MoO2(CH3)Cl* fragmentation step giving MoO2Cl* + CH3* on an Mo(110) slab by harmonic transition-state theory on r2SCAN+rVV10//rev-vdW-DF2 (remark: the same calculation in rev-vdW-DF2 missed its lab check on barriers; the barrier may be too low, as DFT didn't follow the whole path) => log₁₀ of the forward rate constant kf (s⁻¹) at 200 °C 9.4, log₁₀ of the forward rate constant kf (s⁻¹) at 300 °C 10.0, log₁₀ of the forward rate constant kf (s⁻¹) at 400 °C 10.4, log10 kb (s⁻¹ per site, unit coverages) at 300 °C 6.1